unsupported (110) nanosheet comprising 8 cationic layers of orthorhombic Pca21-ZrO2, P ∥ c, 1 × (O → NH) per face, 37 Å² cell by r²SCAN+rVV10 (remark: not checked against measurements) -> tensile surface stress along the 5.08 Å in-plane lattice vector (compression negative) -2.71 N/m, surface stress component perpendicular to the 5.08 Å axis (positive in tension) 0.45 N/m, shear surface stress along the 5.08 Å cell edge (absolute value) 0.02 N/m